normal Si-O bond near the interface of a-HfO2 on a-SiO2, 1.3 Å into the amorphous SiO2 from interface 1, total charge 0, reaction: among the atoms of Si-O + HCl, a step that breaks Cl-H and forms O-H and Si-Cl
functional: r²SCAN
remark: one path at one site in one model; a more direct path may be much lower; more than one step, with one saddle converged; not checked against measurements
energy of the transition state with respect to the neutral site plus free HCl: 3.17 eV